Calculated properties

Formula; Space group; System; Theory; Remark; CQ(⁶⁹Ga) [MHz]; net unpaired spin inside the atomic Voronoi polyhedron [electrons]
beta-Ga2O3; C2/m; Be on Ga's site next to a vacancy of O, charge 0, spin 1/2, on the Ga site with 4 O at a mean 1.84 Å and the O site with 3 Ga at a mean 1.91 Å, about Cs symmetry, nucleus: Ga with 4 O at 1.83 to 1.86 Å, 3.31 Å from the atom with the most spin, mean of 2 alike; r2SCAN on HSE06 geometries; this charge is never the stable one; 15.7; 0.007
gallium mononitride; -; point defect Nb_Ga, charge +1, spin 1/2, about C1 symmetry, nucleus: Ga with 4 N at 1.93 to 1.98 Å, 3.16 Å from the atom with the most spin; DD-PBE0 on HSE06 geometries; -; 15.5; 0.008